transition-state theory on ωB97M-V//r²SCAN+rVV10 run on amorphous SiO2 with 4.1 OH per nm², reaction O-H* + Hf(MeCp)2Me(OMe) → O-Hf(MeCp)2(OMe)* + CH4 (Hf(MeCp)2Me(OMe) = methoxo(methyl)bis(methylcyclopentadienyl)hafnium) at a full inhibitor layer of bis(dimethylamino)dimethylsilane (bound by SiMe2(NMe2)2 + H* → SiC4H12N* + C2H7N; 2.1 per nm²), less one molecule per cell,, 1.45 nm² cell, gas at 10 Pa (remark: not checked against measurements; one patch of a glass that a learned potential made; the reference layer relaxed to a lower form; the slab has a lower form; with estimated vibrations) finished: log₁₀ of the net reaction rate per surface site (s⁻¹) at 150 °C, side reactions ignored = -4.4, log₁₀ of the net reaction rate per surface site (s⁻¹) at 250 °C, side reactions ignored = -4.3, log₁₀ of the net reaction rate per surface site (s⁻¹) at 350 °C, side reactions ignored = -4.2